First-principles data

With r2SCAN+D3(BJ), we obtain for HfNbV2C4 (R3m) a density of states within about 0.4 eV of the Fermi energy of 0.385 states/eV per atom. With PBEsol, we obtain for NiPtBi<sub>2</sub> (No. 164) a C<sub>13</sub> of 87.13 GPa, a C<sub>33</sub> of 186.4 GPa, a C<sub>44</sub> of 43.69 GPa, a ν (Hill average) of 0.351, a longitudinal wave speed c<sub>L</sub> in a polycrystal of 3.474 km/s and a transverse sound velocity v<sub>t</sub> of the polycrystalline aggregate of 1.663 km/s.